Computed values

The reaction Si-O + H2O → Si-OH + H-O of one molecule with one Si-O bond in Si27C18O45H54 model of porous organosilicate glass (SiCOH) with two methyls for every three silicon atoms (single typical site: bond length 1.62 Å, Si under attack with 3 O and 1 C neighbors, departing O with 2 Si neighbors and a bond angle of 141°) was studied in transition-state theory on r2SCAN+rVV10 (remark: not checked against measurements; the glass is a bond-switching model; no tunnelling or back reaction), where its log10 prefactor (s⁻¹, incl. ZPE term, 25 °C) equals 13.2, its log10 of the rate constant in s⁻¹ from the pre-reaction complex at 400 °C equals -0.5, its lg r at 400 °C (reaction frequency r per bond in s⁻¹, gas uptake equilibrated at 1 bar) equals -4.9, its log10 prefactor (s⁻¹, incl. ZPE term, 400 °C) equals 12.2, its log10 of the rate constant in s⁻¹ from the pre-reaction complex at 900 °C equals 4.6 and its lg r at 900 °C (reaction frequency r per bond in s⁻¹, gas uptake equilibrated at 1 bar) equals -0.6. The reaction Si-O + CH3OH → Si-OCH3 + H-O of one molecule with one Si-O bond in glassy SiO2 (one bond selected for low E_TS, r = 1.63 Å, CN(attacked Si) = 4 O, CN(leaving O) = 2 Si, θ(Si–O–Si) = 125°) was studied in transition-state theory on r2SCAN+rVV10 (remark: not checked against measurements; a learned potential made the glass; no tunnelling or back reaction), where its log10 prefactor (s⁻¹, incl. ZPE term, 900 °C) equals 13.3. The reaction Si-CH3 + H2O → Si-OH + CH4 of one molecule with one Si-CH3 bond in non-crystalline SiC hydrogenated to 42 at.% H (cell formula Si40C44H60) (at one 1.88 Å bond picked for a low transition state, with the attacked Si bonded to 2 C and 2 Si, and the leaving C to 3 H and 1 Si at angles of 108°, 109° and 114° to the bond) was studied in transition-state theory on r2SCAN+rVV10 (remark: not checked against measurements; the glass is a bond-switching model; no tunnelling or back reaction), where its log10 prefactor (s⁻¹, incl. ZPE term, 900 °C) equals 11.5. Within transition-state theory on r2SCAN+rVV10, the reaction Si-O + H2O → Si-OH + H-O of one molecule with one Si-O bond in amorphous organosilicate dielectric (SiCOH) containing one -CH3 group per silicon atom (simulated as Si22C22O33H66) (single typical site: bond length 1.62 Å, Si under attack with 3 O and 1 C neighbors, departing O with 2 Si neighbors and a bond angle of 168°) (remark: not checked against measurements; the glass is a bond-switching model; no tunnelling or back reaction) is found to have a log10 prefactor (s⁻¹, incl. ZPE term, 900 °C) of 12.2. The reaction Si-H + HBr → Si-Br + H2 of one molecule with one Si-H bond in hydrogenated silicon nitride glass (SiN:H, H atomic fraction 20%) represented by Si44N62H26 (attack at Si bearing 1 H and 3 N, leaving H attached to 1 Si, one 1.47 Å bond chosen as representative) was studied in transition-state theory on r2SCAN+rVV10 (remark: not checked against measurements; the glass is a bond-switching model; the highest of 2 saddles; rough, as the saddle's unstable mode wasn't resolved; no tunnelling or back reaction), where its log10 prefactor (s⁻¹, incl. ZPE term, 900 °C) equals 12.5. Within transition-state theory on r2SCAN+rVV10, the reaction Si-O + HCl → Si-Cl + H-O of one molecule with one Si-O bond in Si30C10O55H30 supercell representing OSG (SiCOH) with 1 terminal methyl per 3 Si (single typical site: bond length 1.63 Å, Si under attack with 3 O and 1 C neighbors, departing O with 2 Si neighbors and a bond angle of 144°) (remark: not checked against measurements; the glass is a bond-switching model; the highest of 2 saddles; no tunnelling or back reaction) is found to have a log10 prefactor (s⁻¹, incl. ZPE term, 900 °C) of 12.5. Within transition-state theory on r2SCAN+rVV10, the reaction La-O + H2O → La-OH + H-O of one molecule with one La-O bond in glassy La2Si2O7 (one typical site: 2.51 Å bond, attacked La with 7 O neighbors, leaving O with 1 Si and 2 La neighbors, angles to the bond 97° and 136°) (remark: not checked against measurements; a learned potential made the glass; other bonds change too; no tunnelling or back reaction) is found to have a log10 prefactor (s⁻¹, incl. ZPE term, 25 °C) of 12.6, a log10 prefactor (s⁻¹, incl. ZPE term, 400 °C) of 13.2 and a log10 prefactor (s⁻¹, incl. ZPE term, 900 °C) of 13.5. Within transition-state theory on r2SCAN+rVV10, the reaction Si-F + H2O → Si-OH + HF of one molecule with one Si-F bond in fluorosilicate glass (SiOF) with 7% F (modelled as Si36F8O68) (at one 1.58 Å bond picked as typical, with the attacked Si bonded to F at 1.58, O at 1.60, O at 1.60 and O at 1.63 Å, and the leaving F to 1 Si) (remark: not checked against measurements; the glass is a bond-switching model; no tunnelling or back reaction) is found to have a log10 prefactor (s⁻¹, incl. ZPE term, 900 °C) of 11.7. Within transition-state theory on r2SCAN+rVV10, the reaction Si-H + H2O → Si-OH + H2 of one molecule with one Si-H bond in hydrogenated silicon-rich silicon nitride (SRN, a-SiN:H, H atomic fraction 13%) represented by Si52N56H16 (at one 1.49 Å bond picked for a low transition state and for a low product, with the attacked Si bonded to 2 H and 2 N, and the leaving H to 1 Si) (remark: not checked against measurements; the glass is a bond-switching model; no tunnelling or back reaction) is found to have a log10 prefactor (s⁻¹, incl. ZPE term, 25 °C) of 14.9, a log10 of the rate constant in s⁻¹ from the pre-reaction complex at 400 °C of 2.8, a lg r at 400 °C (reaction frequency r per bond in s⁻¹, gas uptake equilibrated at 1 bar) of -1.2, a log10 prefactor (s⁻¹, incl. ZPE term, 400 °C) of 13.3, a log10 of the rate constant in s⁻¹ from the pre-reaction complex at 900 °C of 6.7 and a lg r at 900 °C (reaction frequency r per bond in s⁻¹, gas uptake equilibrated at 1 bar) of 1.6. Within transition-state theory on r2SCAN+rVV10, the reaction B-C + HF → B-F + H-C of one molecule with one B-C bond in amorphous Si28B24N54C8H10 cell representing SiBCN with 8 at.% H (for a single B–C bond of 1.61 Å chosen as representative, the attacked B having 2 N and 1 C nearest neighbours and the leaving C having 1 B and 3 Si, at 102°, 110° and 132° to the bond) (remark: not checked against measurements; the glass is a bond-switching model; no tunnelling or back reaction) is found to have a log10 prefactor (s⁻¹, incl. ZPE term, 25 °C) of 14.2, a log10 prefactor (s⁻¹, incl. ZPE term, 400 °C) of 13.3 and a log10 prefactor (s⁻¹, incl. ZPE term, 900 °C) of 13.1. Within transition-state theory on r2SCAN+rVV10, the reaction P-O + HCl → P-Cl + H-O of one molecule with one P-O bond in phosphorus-doped oxide (PSG) with 1 P per 8 Si (Si32P4O74 cell) (at one 1.58 Å bond between the attacked P (bonded to 4 O) and the leaving O (bonded to 1 P and 1 Si, bond angle 137°), selected for its low transition state) (remark: not checked against measurements; the glass is a bond-switching model; other bonds change too; the highest of 2 saddles; no tunnelling or back reaction) is found to have a log10 prefactor (s⁻¹, incl. ZPE term, 900 °C) of 12.1. Within transition-state theory on r2SCAN+rVV10, the reaction Si-N + H2 → Si-H + H-N of one molecule with one Si-N bond in amorphous Si2N2O (at one 1.75 Å bond picked as typical, with the attacked Si bonded to 1 O and 3 N, and the leaving N to 3 Si at angles of 119° and 132° to the bond) (remark: not checked against measurements; a learned potential made the glass; other bonds change too; the highest of 2 saddles; no tunnelling or back reaction) is found to have a log10 prefactor (s⁻¹, incl. ZPE term, 25 °C) of 12.2, a log10 of the rate constant in s⁻¹ from the pre-reaction complex at 400 °C of -6.1, a lg r at 400 °C (reaction frequency r per bond in s⁻¹, gas uptake equilibrated at 1 bar) of -16.0, a log10 prefactor (s⁻¹, incl. ZPE term, 400 °C) of 12.2, a log10 of the rate constant in s⁻¹ from the pre-reaction complex at 900 °C of 1.6 and a lg r at 900 °C (reaction frequency r per bond in s⁻¹, gas uptake equilibrated at 1 bar) of -6.5. The reaction Si-H + NH3 → Si-NH2 + H2 of one molecule with one Si-H bond in hydrogenated amorphous silicon carbonitride (SiCN:H) with 39% H (modelled as Si36N22C28H54) (at one 1.5 Å bond picked for a low transition state, with the attacked Si bonded to 2 H, 1 N and 1 C, and the leaving H to 1 Si) was studied in transition-state theory on r2SCAN+rVV10 (remark: not checked against measurements; the glass is a bond-switching model; the highest of 2 saddles; no tunnelling or back reaction), where its log10 prefactor (s⁻¹, incl. ZPE term, 25 °C) equals 10.8, its log10 of the rate constant in s⁻¹ from the pre-reaction complex at 400 °C equals 1.1, its lg r at 400 °C (reaction frequency r per bond in s⁻¹, gas uptake equilibrated at 1 bar) equals -1.8, its log10 prefactor (s⁻¹, incl. ZPE term, 400 °C) equals 10.4, its log10 of the rate constant in s⁻¹ from the pre-reaction complex at 900 °C equals 4.9 and its lg r at 900 °C (reaction frequency r per bond in s⁻¹, gas uptake equilibrated at 1 bar) equals 1.1. The reaction Si-O + HCl → Si-Cl + H-O of one molecule with one Si-O bond in amorphous SiO2 with one OH group per six Si atoms (Si36O75H6 model) (at one Si–O–Si linkage of 141°, 1.61 Å breaking bond selected for a low-energy final state, target Si bonded to 4 O, leaving O to 2 Si) was studied in transition-state theory on r2SCAN+rVV10 (remark: not checked against measurements; the glass is a bond-switching model; no tunnelling or back reaction), where its log10 prefactor (s⁻¹, incl. ZPE term, 900 °C) equals 11.6. The reaction Si-O + HF → Si-F + H-O of one molecule with one Si-O bond in borophosphosilicate glass with a 3:2:14 molar ratio of boron to phosphorus to silicon (model composition Si28B6P4O75) (one bond selected for low E_TS, r = 1.6 Å, CN(attacked Si) = 4 O, CN(leaving O) = 2 Si, θ(Si–O–Si) = 138°) was studied in transition-state theory on r2SCAN+rVV10 (remark: not checked against measurements; the glass is a bond-switching model; the highest of 2 saddles; no tunnelling or back reaction), where its log10 prefactor (s⁻¹, incl. ZPE term, 900 °C) equals 13.2. The reaction Si-O + HF → Si-F + H-O of one molecule with one Si-O bond in CH2-bridged OSG (SiCOH) with CH2 at 25% of the bridging sites (modeled as Si32C16O48H32) (at one Si–O–Si linkage of 162°, 1.62 Å breaking bond selected for a low-energy final state, target Si bonded to 4 O, leaving O to 2 Si) was studied in transition-state theory on r2SCAN+rVV10 (remark: not checked against measurements; the glass is a bond-switching model; no tunnelling or back reaction), where its log10 prefactor (s⁻¹, incl. ZPE term, 25 °C) equals 13.3, its log10 of the rate constant in s⁻¹ from the pre-reaction complex at 400 °C equals 4.9, its lg r at 400 °C (reaction frequency r per bond in s⁻¹, gas uptake equilibrated at 1 bar) equals 0.8, its log10 prefactor (s⁻¹, incl. ZPE term, 400 °C) equals 12.6, its log10 of the rate constant in s⁻¹ from the pre-reaction complex at 900 °C equals 7.9 and its lg r at 900 °C (reaction frequency r per bond in s⁻¹, gas uptake equilibrated at 1 bar) equals 2.8.